DFT results

Compound  Space group  Case  Method  Remark  Ionization energy [eV]
Sr2ZnO3  Pnma  (001) surface, ending in Zn over O, from the bulk band edges  HSE  -  5.77
lanthanum cobalt indium sulfide La3CoInS7  P6_3, hexagonal  (10-10) surface plane, S termination above S and La, from the bulk band edges  r²SCAN  -  5.65
zinc nickel oxide ZnNi9O10  P-1, triclinic  (101) surface plane, 2 O (out of Ni2O2) termination above 2 Ni (out of Ni2O2), Ni2O2 and ZnNiO2, from the bulk band edges  HSE  -  8.09
potassium molybdenum oxide K2Mo2O7  P-1, triclinic  (010) surface plane, 2 O termination above K, from the bulk band edges  r²SCAN  -  7.46
rubidium potassium bismuth fluoride Rb2KBiF6  Fm-3m, cubic  (110) surface plane, 2 F termination above Rb2KBiF2, from the bulk band edges  r²SCAN  -  5.94
SrV(AsO4)2(11-1) slab  C2/m, monoclinic  O termination above Sr, from the bulk band edges  r²SCAN+U  -  5.92
barium strontium calcium selenide BaSrCa2Se4  P2/m, monoclinic  (10-1) surface plane, Se termination above SrCa, from the bulk band edges  HSE  -  5.24
PbAl2O4  Ama2  (010) surface, ending in Pb over 2 O, from the bulk band edges  r²SCAN  -  6.20
C10H8CoN2S2(110) slab  C2/c, monoclinic  H termination above H, C, C, H, CoN, N, CH, C, S and C2S, from the bulk band edges  HSE  -  5.51
samarium bromide SmBr3  Cmcm, orthorhombic  (001) surface plane, Br termination above SmBr, from the bulk band edges  r²SCAN+rVV10  4f levels left out  7.32
barium samarium osmium oxide Ba2SmOsO6  Fm-3m, cubic  (100) surface plane, O termination above 2 Ba, from the bulk band edges  r²SCAN  4f levels left out  2.83
Sr2C3  Fdd2  (010) surface, ending in Sr over C, from the bulk band edges  r²SCAN  -  2.20
ordered In1.5Al0.5O3(11-20) slab  R-3, rhombohedral  half a layer of O termination above O and 2 In, from the bulk band edges  r²SCAN  -  6.87
Cu2CdGeTeSe3(110) slab  Cm, monoclinic  half a layer of Te termination above Cd, from the bulk band edges  HSE  -  4.98
titanium nickel antimonide Ti3Ni4Sb4  I-42m, tetragonal  (101) surface plane, half a layer of Sb termination above Ni, from the bulk band edges  r²SCAN  -  4.70
Ca2Ta2O7  C2/m  (010) surface, ending in Ca over 2 O, from the bulk band edges  HSE  -  7.01
ordered Mg0.5Cd0.5Te(100) slab  Pmc2_1, orthorhombic  MgTe termination above CdTe, from the bulk band edges  r²SCAN+rVV10  -  5.77
platinum tin sulfide PtSnS  Pca2_1, orthorhombic  (120) surface plane, Pt termination above Sn2S2, from the bulk band edges  HSE  -  5.55
calcium palladium oxide Ca4PdO6  R-3c, rhombohedral  (10-11) surface plane, Ca termination above O, from the bulk band edges  r²SCAN  -  4.74
rock-salt MgS(110) slab  -  MgS termination above MgS, from the bulk band edges  r²SCAN  -  5.74
Ag2CrO2(PO4)  C2/m, monoclinic  (20-1) surface plane, 2 Ag termination above O, from the bulk band edges  r²SCAN  -  6.40
K2Co(CO3)2·4H2O(100) slab  P2_1/c, monoclinic  H termination above O, from the bulk band edges  HSE  -  5.90
Cu2Al2Te3Se(001) slab  C2, monoclinic  Te termination above Al, from the bulk band edges  r²SCAN+rVV10  -  5.10
Sr2VO4Cl(100) slab  Pbcm, orthorhombic  Cl termination above Sr, from the bulk band edges  HSE  -  7.66
vivianite (Fe3(PO4)2·8H2O)  -  (010) surface plane, 2 H termination above 2 O and 2 H, from the bulk band edges  HSE  -  4.50
calcium molybdenum oxide Ca3MoO6  R-3, rhombohedral  (11-20) surface plane, CaO (out of CaO2) termination above 2 O, Ca, 2 O, 2 Mo, 2 O, Ca, 2 O, CaO2 and 2 Ca, from the bulk band edges  r²SCAN  -  5.80
Cr4GeS8(111) slab  F-43m, cubic  Ge termination above 4 S, from the bulk band edges  HSE  -  7.00
strontium tin vanadium oxide Sr2SnVO6  P2_1/c, monoclinic  (111) surface plane, O (out of 4 O) termination above 3 O (out of 4 O) and O, from the bulk band edges  r²SCAN+U  -  5.22
columbite NiNb2O6(100) slab  -  O termination above Nb, from the bulk band edges  HSE  -  10.99
CaBi2O4  C2/m  (20-1) surface, ending in BiO over O, from the bulk band edges  r²SCAN  -  5.40
NdPO4  P6222  (21-30) surface, ending in O (out of NdPO6) over O, NdP (out of Nd2P2O2), O, 3 O (out of NdPO6), O, O, Nd2P2O (out of Nd2P2O2) and O, from the bulk band edges  HSE  4f levels left out  8.63
O3-KCrO2(10-14) slab  -  O termination above KCr, from the bulk band edges  HSE  -  3.83